## H at the Σ7 (321)[-111] symmetric tilt grain boundary in bcc W, one solute atom per 0.94 nm²
RPBE results
remark: the same calculation in r2SCAN missed its lab check
E_seg,min (from a bulk W interstitial site, negative if bound): -0.96 eV